Calculated properties

crystal; symmetry; system; method; remark; result
SrCu₂S₂; I4/mmm; -; DFT (LDA); -; theoretical band gap 0.9 eV
TiWAs₂; Imm2; neutral vacant As site (next to 2 Ti and 4 W), +1% biaxial strain in the (010) plane ({100} in the parent tetragonal cell), 36-atom supercell; DFT (PBEsol); doubtful; "net spin moment of the cell 0.199 μB; largest spin moment on one atom 0.019 μB"
GeSi₁₁; P3m1; neutral vacant Si site (site 1 of 11), simulation box of 48 atoms; DFT (PBEsol); -; "theoretical widest gap near the Fermi level 0.409 eV; theoretical gap between filled and empty levels 0.409 eV"
Cd₃Zn₂S₄Se; Cm; neutral vacant S site (site 3 of 4), simulation box of 30 atoms; HSE06@PBE; -; "theoretical widest gap near the Fermi level 1.659 eV; theoretical gap between filled and empty levels 1.659 eV"
Sn₂PbS₂Se; Cmcm; -; MACE-MPA-0 (machine-learned potential); -; energy of formation -0.5 eV/atom
Al₂GaP₂As; P3m1; -; DFT (PBEsol); -; energy of formation -0.5 eV/atom
TiVO4; P-421m; (100) surface, 9.1 Å film; DFT (PBEsol); doubtful; work function 5.6 eV
CsCl-type LaHg; -; Na incorporated on the La sublattice, on 1 of 16 sublattice sites; PET-OMAD-S (machine-learned potential); -; substitution energy 0.6 eV